Simulation summary

Mg/Nb co-substituted Pca2₁ Hf0.5Zr0.5O2 (Mg on 6.25% of cation sites, Nb on 12.5% of cation sites), σ = 0, Hf13Zr13Nb4Mg2O64 SQS (one configuration), monodomain, direction 1 = longest axis, direction 3 = +P defined from the fluorite structure | r²SCAN+rVV10 (remark: not checked against measurements) | piezoelectric charge coefficient (d33): -2.1 pm/V | piezoelectric charge coefficient (d31): -4.9 pm/V | piezoelectric charge coefficient (d32): -2.5 pm/V | piezoelectric charge coefficient (d15): -3.5 pm/V | piezoelectric charge coefficient (d24): 8.3 pm/V | effective piezoelectric coefficient d33,f of a clamped film along c: -4.19 pm/V